Simulation summary

r2SCAN predicts that In on the Si site (site 3 of 9) in GeSi$_{9}$ in Cm (1/27 substitution) has a lattice parameter a of 6.721 Å, a length of lattice vector b of 3.882 Å, a c-axis length of 16.04 Å, a mean dopant-site bond length (CN = 4) of 2.552 Å and a ΔV/V (per-atom volumes) of 1.836 %.